First-principles data

When a surface Si atom (bonded to 3 Ge, and to Zr of the adsorbate; level with the adsorbate-free surface's top heavy atom) beside the adsorbed product of the step Si-H* + ZrCl4 → Si-ZrCl3* + HCl on (2×1)-reconstructed Si0.5Ge0.5(100) with each dimer atom capped by a single H (adsorbed at a surface density of 0.82 × 10¹⁴ per cm²) is calculated with r2SCAN+rVV10 (remark: one random arrangement of the alloy; the product may have lower forms), the length of the shortest silicon–germanium bond is 2.40 Å, the longest Si–Ge bond is 2.46 Å and the Si–Zr(ads) bond length is 2.67 Å.